| Compound | Symmetry | Theory | Remark | Result |
|---|---|---|---|---|
| Hf3 O8 Si1 | I-42m, tetragonal | HSE06 | - | computed minimum vertical gap between the valence and conduction bands 6.57 eV; computed band gap with SOC 6.31 eV |
| Cl4 Hg1 Li2 | I-42m, tetragonal | AFQMC on cohesion (against r²SCAN+rVV10) | - | cohesive energy correction ΔE_coh from AFQMC -0.01 eV/atom |
| Cl1 F8 O1 P1 | Pna21, orthorhombic | HSE06 | - | computed E_g 5.54 eV |
| CuPt-ordered InGaP2 | R3m | r²SCAN+rVV10 | - | cell volume per atom 22.8 Å³/atom |
| V4Zn5 | I4/mmm | r²SCAN | - | bulk modulus B 113 GPa |
| Ga2 Ge1 Mg1 N4 | I-42m, tetragonal | r²SCAN+rVV10 | - | shear elastic modulus 100 GPa; Young's modulus 254 GPa |
| Pt1 Te2 Th1 | P3m1, trigonal | r²SCAN with spin-orbit coupling | - | valence-band-edge spin splitting calculated with r²SCAN 20 meV; r²SCAN linear spin-splitting constant α_VBM 0.15 eV Å; relative weight of the Rashba component in the r2SCAN valence-band-edge spin texture 0.00 %; r²SCAN spin-splitting energy ΔE at the CBM 124 meV; valence-band-edge valley splitting calculated with r²SCAN 0.000 meV |
| Ge1 V5 | P42/mmc, tetragonal | r²SCAN+rVV10 | the magnetic order is undecided | maximum local magnetic moment 0.07 μ_B; magnetic polarization J 0.03 T; magnitude of the spin polarisation of the Fermi-level density of states 1 %; ferromagnetic stabilization energy relative to the lowest competing magnetic order 0.0 meV per magnetic atom |